{"formula": "Zn₇Ni₅La", "sg": "Imm2, orthorhombic", "xc": "r²SCAN", "elastic stiffness constant C44 [GPa]": 20.1, "elastic stiffness constant C55 [GPa]": 30.2, "elastic stiffness constant C66 [GPa]": 46.7}
{"formula": "CrPdO₄", "sg": "I4₁md, tetragonal", "xc": "r²SCAN", "reflectance at 450 nm [%]": 32, "reflectance at 550 nm [%]": 28, "reflectance at 633 nm [%]": 33, "reflectance at 650 nm [%]": 34}
{"formula": "SnBaSiSe₄", "sg": "P2₁/m, monoclinic", "xc": "HSE06", "calculated E_g [eV]": 2.5}
{"formula": "C9H13N3O5", "sg": "P21", "xc": "r²SCAN with spin–orbit coupling", "SOC-induced valence-band spin splitting [meV]": 0.00, "spin splitting Δ_CB [meV]": 0.00}